Computed values

| crystal | space group | case | functional | result |
|---|---|---|---|---|
| Yb2RhRuO6 | C2/m | 99Ru Mössbauer spectrum | DFT-r2SCAN | isomer shift against Ru metal (Ru) -0.38 mm/s; quadrupole coupling (Ru) 0.78 mm/s; field gradient Vzz (Ru) 10.0 ×10²¹ V/m²; field gradient's asymmetry (Ru) 0.35 |
| BaSr2Au6 | P6/mmm | - | DFT-r2SCAN | resistivity times mean free path along worst axis 33.5 ×10⁻¹⁶ Ω m² |
| YRuRhGe2 | I-4m2 | - | DFT-r2SCAN | states at the Fermi level 0.35 per eV per atom |
| Y4CoCu3 | Pmm2 | - | DFT-r2SCAN | field gradient Vzz (Co) 3.95 ×10²¹ V/m²; field gradient's asymmetry (Co) 0.94; quadrupole coupling size (Co) 40.1 MHz; highest NQR line (Co) 7.77 MHz |
| Hf2NbCo | P4/mmm | - | DFT-r2SCAN | unscreened plasma energy of free electrons 4.67 eV; least unscreened plasma energy over polarisations 3.23 eV; lowest plasmon 18.67 eV; plasmonic quality −ε1/ε2 at 633 nm 0.16; sunlight absorbed by an opaque piece 39 %; daylight through a 10 nm film 23 % |
| Ag3IrBr7 | Cm | - | r2SCAN+rVV10 | volume 28 Å³/atom |
| Ba5Mg4Au4 | I4/m | - | DFT-r2SCAN | plasma frequency 2.94 eV; rms Fermi velocity 3.75 ×10⁵ m/s; resistivity times mean free path 22.8 ×10⁻¹⁶ Ω m²; lowest plasma frequency 2.57 eV; highest plasma frequency 3.55 eV; resistivity times mean free path along best axis 16.7 ×10⁻¹⁶ Ω m² |
| K3CuO3 | P-1 | - | DFT-r2SCAN | field gradient Vzz (Cu) -7.74 ×10²¹ V/m²; field gradient's asymmetry (Cu) 0.13; quadrupole coupling size (Cu) 41.2 MHz; highest NQR line (Cu) 20.6 MHz |
| C13H22N2O | P-1 | - | r2SCAN+rVV10 | electrons per atom (filled shells, C 2p) 2.9; band centre from the valence band top (filled shells, C 2p) -4.56 eV; electrons per atom (filled shells, H 1s) 0.7; band centre from the valence band top (filled shells, H 1s) -4.88 eV; electrons per atom (filled shells, O 2p) 4.7; band centre from the valence band top (filled shells, O 2p) -3.15 eV |
| K2ICl | R-3m | - | r2SCAN+rVV10 shifted to the HSE06 gap | onset of direct absorption at 1 per μm 4.97 eV; calculated onset above band gap 0.07 eV; onset of direct absorption at 10 per μm 6.23 eV; direct absorption at 589 nm 0.00 per μm; efficiency of an ideal solar cell 0.5 μm thick by direct absorption 0.0 % |
| Ta2VRh | P4/mmm | - | DFT-r2SCAN | electrons per atom (filled shells, Ta 5d) 3.9; band centre from the Fermi level (filled shells, Ta 5d) -2.67 eV; electrons per atom (filled shells, V 3d) 4.0; band centre from the Fermi level (filled shells, V 3d) -1.59 eV; electrons per atom (filled shells, Rh 4d) 8.2; band centre from the Fermi level (filled shells, Rh 4d) -3.71 eV |
| Sr2AlSi2 | C2/m | - | DFT-r2SCAN | permittivity at 633 nm (ε1) 8.7; permittivity at 633 nm (ε2) 10 |
| Y2RhGa | P4/mmm | - | DFT-r2SCAN | volume 21 Å³/atom |
| CaMg2Pd4Sn | R-3m | - | DFT-r2SCAN | unscreened plasma energy of free electrons 5.56 eV; least unscreened plasma energy over polarisations 4.76 eV; lowest plasmon 12.08 eV; plasmonic quality −ε1/ε2 at 633 nm 0.57; sunlight absorbed by an opaque piece 36 %; daylight through a 10 nm film 38 % |
| Cs2AgPdBr5 | P4/mmm | - | DFT-HSE06 | calculated least direct gap 1.92 eV; calculated band gap with spin-orbit coupling 1.04 eV |
| CaMgTi2O6 | R3 | - | DFT-r2SCAN | mean electron effective mass 5.70 m_e |